{"formula": "spinel In₅CuS₈", "case": "(110) surface, outermost layer a half-occupied layer of In₂S₄, subsurface CuIn₃S₄", "xc": "r²SCAN", "surface formation energy [J/m^2]": 0.45}
{"formula": "AlGaCu₂Te₄", "sg": "#82", "case": "(001) surface, outermost layer Ga (out of CuGa), subsurface 2 Te, from the bulk band edges", "xc": "r2SCAN+rVV10", "CBM depth below vacuum [eV]": 3.82}